DFT results

[HSE06] tetragonal ordered CsIn₀.₅Al₀.₅O₂ (I4̄): computed Eg^dir = 4.54 eV, computed band gap with SOC = 4.52 eV, mass density = 5.16 g/cm3, ΔE vs. competing phases = 24 meV/atom